Task: estimate the DFT (PBE) result for Zn2HfBa (No. 123) (under uniaxial strain of -2% in the [110] direction).
Answer: N(E) within ~0.2 eV of EF 0.596 states/eV per atom, mean magnitude of the group velocity on the Fermi surface 4.202 10⁵ m/s, strain energy 2.312 meV atom⁻¹ and tension-positive uniaxial stress -1.511 GPa

Q: What does rev-vdW-DF2 give for NbSbBr (No. 187) (under biaxial strain of -1% in the (0001) plane)?
A: The N(E) within ~0.2 eV of EF is 0.686 states/eV per atom, the strain energy is 2.110 meV atom⁻¹ and the average of the two in-plane principal stresses (tension taken as positive) is -1.408 GPa.

Q: What does GFN1-xTB (tight binding) give for Ti4O5 (I4/m) (at 12 GPa)?
A: The N(E) within ~0.2 eV of EF is 1.618 states/eV per atom.

Q: What does revPBE give for B2 GaRu (No. 221)?
A: The N(E) within ~0.2 eV of EF is 0.973 states/eV per atom, the mean magnitude of the group velocity on the Fermi surface is 4.468 10⁵ m/s, the shear modulus (VRH average) is 83.94 GPa, the Hill-averaged Young's modulus is 217.9 GPa, the elastic stiffness coefficient c11 is 265.8 GPa and the elastic stiffness coefficient c12 is 136.4 GPa.